compound	symmetry	system	theory	remark	result
Cl in place of one Si atom in the top plane of the Si-terminated TaSi2(10-12) surface	-	Cl relaxes off the site	rev-vdW-DF2	-	perpendicular height of chlorine measured from the outermost atoms of the clean surface 0.86 Å; off-site displacement of Cl 1.67 Å; Cl–Ta nearest-neighbour distance 2.50 Å; Bader charge of the chlorine atom -0.62 e; Δr_max (host atoms) 0.16 Å
monoclinic (P21/c) HfO2 with Si on 3.12% of the cation sites and uncompensated vacancies on 3.12% of the O sites	-	stress-free, one quasi-random Hf31SiO62 cell	r2SCAN	not checked against measurements	energy relative to the polar orthorhombic Pca2_1 phase -79.1 meV per formula unit
bixbyite In2O3	-	N substitutional on O, charge 0, C1 symmetry, local vibrational mode: the only one, mainly a stretch of In-N	r2SCAN	its lab check passed, but had no case like this; may lie within the host's longitudinal optical band	Δω_harm (¹⁶O → ¹⁸O at a nearby O site) -3.1 1/cm
an intermediate of the gas-phase addition MoOF4 + BCl3 → Mo(BCl2O)ClF4	-	singlet, with both the old and the new bonds	PBE0-D3(BJ)//ωB97X-D3(BJ)	not checked against measurements	relative enthalpy at 298 K (vs. separated reactants) 34.1 kJ/mol
amorphous In-Zn-O with In:Zn = 2:1	-	O atom (bonded to 2 In and 1 Zn; 1.73 Å from the defect) at interstitial H (charge +1; as a hydroxyl; nearest metals Zn at 2.4 Å, In at 2.7 Å, In at 2.7 Å, Zn at 2.8 Å and In at 2.9 Å)	HSE06 on r²SCAN geometries	such values missed their lab check; a learned potential made the glass; includes a lasting rearrangement of the glass	C_Q(¹⁷O) 2.30 MHz
the gas-phase protolysis RhCp(CO)2 + CH3OH → Rh(CH3O)(CO)2 + CpH	-	-	ωB97M-V//ωB97X-D3(BJ)	-	Eckart tunneling correction factor for the highest transition state at 100 °C 1; Eckart tunneling correction factor for the highest transition state at 200 °C 1; Eckart tunneling correction factor for the highest transition state at 300 °C 1; Eckart tunneling correction factor for the highest transition state at 400 °C 1
α-Al2O3	R-3c	N on O's site next to interstitial H, in its lowest form at each charge	HSE06	the supercell may bias an open shell's anisotropy; not checked against measurements	lowest principal value of the force dipole tensor at defect charge q = +1, Fermi level at the top of the valence band (positive when it dilates the crystal) 0.7 eV; middle eigenvalue of the elastic dipole tensor, charge state +1, E_F at the valence band maximum (positive for lattice expansion) 3.2 eV; largest eigenvalue of the defect force-dipole tensor at charge +1, with the Fermi level at the valence band edge (positive when the defect expands the lattice) 17.6 eV
clean NiSi(010) (Pnma setting, b the shortest axis)	-	C atom (bonded to 3 H and Ga, and to Ni of the surface) of intact adsorbed GaMe3, adsorbed at an areal density of 0.89/nm²	r²SCAN ΔSCF on r²SCAN+rVV10 geometries	its lab check passed, but had no case like this; the thin slab distorts; the surface is metastable, as it has a lower form; at best metastable, as a reacted form is lower	BE(C 1s) relative to the Fermi edge with single-line experimental calibration 283.36 eV